DFT results

| Formula | Symmetry | Case | Theory | Remark | Result |
|---|---|---|---|---|---|
| gaseous (tert-butyl)tris(dimethylamido)tin (Sn(tBu)(NMe2)3) | - | Sn atom (bonded to 3 N and C), single molecule in vacuum | PBEsol ΔSCF on r2SCAN+rVV10 geometries | - | core-level Sn 3d5/2 binding-energy shift (relative to Sn bonded to 4 C in gaseous SnMe4) -0.09 eV |
| amorphous phase of Si4O5N2 | - | one NO molecule, at one cell's bottleneck, in a ring of 7 Si, 3 N and 4 O atoms, centred 2.13 Å from the nearest atom of the undisturbed glass, closest contact N to O 2.39 Å, at the transition state | r2SCAN+rVV10 | a learned potential made the glass; the search can miss sites where the gas takes an electron or reacts | net Bader charge on the molecule -0.12 e; fraction of the gas-phase spin moment remaining localized on the molecule 0.94; molecular bond length 1.173 Å; max. glass-atom displacement 0.39 Å; strain energy of the glass network 0.64 eV |
| rutile TiO2 codoped with 2 Y_Ti and 1 W_Ti per 8 f.u. | - | lowest-energy ordering found, stress-free Imm2 structure, ideal rutile setting with a ≤ b | GGA-PBEsol | the same calculation in PBEsol on the r2SCAN+rVV10 structure missed its lab check | optical dielectric constant ε_opt (E ∥ a) 5.37; optical dielectric constant along the b axis 5.37; ε∞ along c 5.97 |
| Se_S substitutional impurity in unsupported Janus monolayer WSSe with 2H structure | - | - | HSE | such sites, shapes and spins missed their lab check | total spin moment, charge state 0 0.0 Bohr magnetons |
| gallium(III) nitride | - | substitutional lead impurity at the gallium site, [defect] = 1×10²⁰ cm⁻³, q = +1, ignoring scattering from mobile carriers | r2SCAN + T-matrix and Boltzmann transport | this method missed its lab check on dopants that give free carriers; the defect's scattering is probably a little low | average phonon-defect scattering rate at 1 THz 0.25 ns⁻¹; average phonon-defect scattering rate at 1.5 THz 2.0 ns⁻¹; average phonon-defect scattering rate at 2 THz 13 ns⁻¹; average phonon-defect scattering rate at 3 THz 240 ns⁻¹; average phonon-defect scattering rate at 4 THz 51 ns⁻¹; average phonon-defect scattering rate at 6 THz 41 ns⁻¹ |
| amorphous InGaZnO4 of low density (5.24 g/cm³) | - | O atom (bonded to 2 In, 1 Ga and 1 Zn at 1.83 to 2.54 Å), defect-free, quenched sample 5 | r²SCAN | such values missed their lab check; a learned potential made the glass; the sign means little, as η is near 1 | C_Q(¹⁷O) 2.13 MHz; quadrupolar asymmetry 0.99 |
| cyclo[CH(Si)CHCHCHCH] adsorbed on the Si-terminated (011) surface of MnP-type RhSi (b < a < c) | - | - | rev-vdW-DF2 | this method missed its lab check | formation energy referenced to gas-phase SiH4, CH4 and H2 4.46 eV |
| Ru2Al3 | I4/mmm, tetragonal | J ∥ [1-10] on (111), single crystal, Fuchs-Sondheimer-type diffuse surfaces with p = 0 | r2SCAN + a Boltzmann size-effect model | not checked against measurements; its bulk resistivity comes from a calculation that missed its lab check | electrical resistivity as a 5 nm thin film at 295 K 24.0 μΩ-cm; electrical resistivity as a 10 nm thin film at 295 K 16.3 μΩ-cm; electrical resistivity as a 20 nm thin film at 295 K 11.7 μΩ-cm |
| the third transition state in the aqueous cleavage of the Hf-O bond of HfF3-OSi(OH)3 (a cluster model of a silicate of Hf) by HF | - | 3 further explicit waters, etchant at 1 mol/L, a path on which the metal first binds the new group; at this point: H transfer | ωB97M-V/SMD//B3LYP-D4 | - | Wiberg bond index (WBI) for the Hf-O bond to the departing group 0.44; IAO charge on the central Hf atom 1.89 e; IAO charge on the leaving O -0.94 e |
| CH3 adsorbed on N/Ti-terminated TiN(100) | - | - | RPBE//rev-vdW-DF2 | the same calculation in rev-vdW-DF2 missed its lab check on binding energies | harmonic Gibbs free energy of adsorption at 10 Pa and 200 °C -0.32 eV; harmonic Gibbs free energy of adsorption at 10 Pa and 300 °C -0.10 eV; harmonic Gibbs free energy of adsorption at 10 Pa and 400 °C 0.12 eV |
| amorphous In-Ga-Zn-O (In:Ga:Zn = 2:2:1) | - | Ga atom (bonded to 4 O; 2.63 Å from the defect) at interstitial H (charge -1; as a hydroxyl; nearest metals Ga at 2.6 Å, In at 2.6 Å, Ga at 2.6 Å, In at 2.7 Å and Ga at 3.1 Å) | HSE06 on r2SCAN geometries | such values missed their lab check; a learned potential made the glass; it may ionize in a larger cell; metals trap two of the electrons, and in HSE06 such forms are almost never as stable as charge +1 | quadrupole interaction constant C_Q of the ⁷¹Ga nucleus -11.4 MHz |
| CH3 adlayer on Si-terminated NiSi2(111) | - | 1.15 nm² surface supercell | RPBE//rev-vdW-DF2 | not checked against measurements; the surface itself rearranges | average chemisorption or physisorption energy per adsorbate at 8.7 per nm², negative if bound -1.78 eV; average chemisorption or physisorption energy per adsorbate at 9.5 per nm², negative if bound -1.56 eV |
| the gas-phase dissociative ionization e⁻ + CoF2 → CoF + F⁺ + 2 e⁻ | - | - | B2GP-PLYP-D3(BJ)//ωB97X-D3(BJ) | not checked against measurements; a ground state's spin is unsure | Eth (thermochemical, 0 K) 22.88 eV |
| magnesia | - | substitutional silver impurity at the magnesium site, -1 charge state, 1 × 10²⁰ defects per cm³, at 300 K within the relaxation time approximation, excluding scattering by free carriers | HSE06 (partly with r2SCAN force constants) + T-matrix and Boltzmann transport | the same calculation in r2SCAN missed its lab check on dopants that give free carriers; the defect's scattering is probably a little low | phonon frequency at 50% thermal conductivity accumulation 6.6 THz; phonon mean free path at 50% cumulative thermal conductivity 26 nm |
| amorphous Ga-Zn oxide (Ga:Zn = 5:1) | - | Ga atom (bonded to 5 O; 3.58 Å from the defect) at an O vacancy holding one H (charge -1; as H on metal; the missing O was bonded to 3 Ga; nearest metals Ga at 1.6 Å, Ga at 1.8 Å, Ga at 2.1 Å, Ga at 3.4 Å and Ga at 3.4 Å) | LAK on r2SCAN geometries | such values missed their lab check; a learned potential made the glass; metals trap two of the electrons, and in HSE06 such forms are almost never as stable as charge +1 | quadrupole interaction constant C_Q of the ⁷¹Ga nucleus -13.6 MHz |
| 4H-carborundum | - | substitutional oxygen impurity at the carbon site, 4H stacking, hexagonal C position, uncharged defect, O relaxed off-centre, N_def = 1·10²⁰ cm⁻³, orientation-averaged | HSE06 (partly with r2SCAN force constants) + T-matrix and Boltzmann transport | the same calculation in r2SCAN missed its lab check; from a small supercell, whose images affect the defect strongly | lattice thermal conductivity at 300 K with defect scattering from the mass difference only 467 W/m-K; κL (300 K, defect IFC perturbation only) 165 W/m-K |